compound	space group	case	method	remark	result
CaFeP	P4/nmm, No. 129	-	r2SCAN+rVV10	-	interband imaginary permittivity ε″ at 0.5 eV 12; interband imaginary permittivity ε″ at 0.75 eV 8.6; interband imaginary permittivity ε″ at 1 eV 8.4; interband imaginary permittivity ε″ at 1.25 eV 12; interband imaginary permittivity ε″ at 1.5 eV 14; interband imaginary permittivity ε″ at 2 eV 15
Ba2IrO4	P21/c, No. 14	-	DFT (r2SCAN)	-	m* of holes at 12° from the a-axis 39 m_e
VMoB4	Immm, No. 71	-	DFT (r2SCAN)	-	ρλ along the worst axis 9.35 ×10⁻¹⁶ Ω m²
Cs3La2PuTe6	C2/m, No. 12	-	r2SCAN+rVV10	-	Pu atomic magnetic moment μ(Pu) 4.98 μB
Pd14InSb	P4/mmm, No. 123	-	DFT (r2SCAN)	-	Sb 5s orbital occupancy per atom 1.5; Sb 5s-band center vs. EF (occupied states) -10.33 eV; Sb 5p orbital occupancy per atom 3.0; Sb 5p-band center vs. EF (occupied states) -4.91 eV
BiIn2GaS6	C2/c, No. 15	-	r2SCAN+rVV10	-	electron effective mass 0.55 m_e
C12H8Cl2N2Pb	C2/c, No. 15	-	r2SCAN+rVV10	-	electron effective mass perpendicular to the bc plane 1.5 m_e; electron effective mass along the c axis 1.8 m_e; electron effective mass along b 2.2 m_e
Ca3Mg2Ga	Cmmm	-	DFT (r2SCAN)	-	bulk modulus B 31 GPa
SrPt2Si2	P4/nmm	-	DFT (r2SCAN)	-	reflectivity at 450 nm 44 %; reflectivity at 550 nm 63 %; reflectivity at 633 nm 63 %; reflectivity at 650 nm 64 %
HfFeIr	Imma, No. 74	-	DFT (r2SCAN)	-	C_abs/V of a small sphere in water (400–700 nm) 11 μm²/μm³; C_abs/V of a small sphere in water (700–1350 nm) 3.7 μm²/μm³
Pr2Re3Si5	P4/mnc, No. 128	-	DFT (r2SCAN)	4f levels left out	calculated band-gap energy 0.00 eV
K3Ce3SnSe8	R-3m, No. 166	Mössbauer hyperfine parameters of 119Sn	r2SCAN+rVV10	-	Sn isomer shift δ (vs. CaSnO3 or SnO2) 2.06 mm/s; quadrupole splitting ΔEQ of Sn 0.13 mm/s; Sn-site Vzz -1.53 ×10²¹ V/m²; Sn-site field-gradient asymmetry parameter 0.00
ordered Ga0.75Al0.25N	Cm, No. 8	-	DFT (r2SCAN)	-	C44 115 GPa; C55 131 GPa; C66 107 GPa; C15 27.0 GPa; C25 -15.9 GPa; C35 -13.6 GPa
KAlBr4	Pnna	-	r2SCAN+rVV10	-	calculated band-gap energy 4.81 eV
Ag2CdO4	I41/amd, No. 141	-	DFT (r2SCAN)	-	calculated direct band gap 1.11 eV
orthorhombic La(CO3)(OH)	P212121, No. 19	-	DFT (r2SCAN)	-	La-site Vzz -14.2 ×10²¹ V/m²; La-site field-gradient asymmetry parameter 0.52; La quadrupolar coupling magnitude 70.7 MHz; highest La NQR frequency 14.7 MHz; H-site Vzz 3.98 ×10²¹ V/m²; H-site field-gradient asymmetry parameter 0.03